When Mn_Cd at the (0001) I2 stacking fault in cadmium(II) selenide (CdSe) [No. 186] (q = 0) is calculated with r2SCAN (remark: not checked against measurements), the ΔE_seg (site adjacent to the fault plane, nearest position, negative = segregation favored) is 0.003 eV, the segregation energy at the lowest-energy site near the fault (negative = bound) is 0.001 eV and the change in fault energy per 1% of sites, estimated for a dilute random solid solution is 0.0 mJ/m².
We ran r2SCAN+rVV10 on the reaction F* + H* → HF(g) (recombinative desorption) at the two atoms of one dimer (Si-F and Si-H) on otherwise H-terminated Si(001)-(2×1) (2.36 nm² supercell) (remark: the saddle may be that of another motion) and found that its saddle-point distance R(F···H) of the bond formed in the reaction is 0.94 angstrom, its TS bond length of the scissile Si-H bond is 2.42 angstrom and its TS bond length of the scissile Si-F bond is 3.15 angstrom.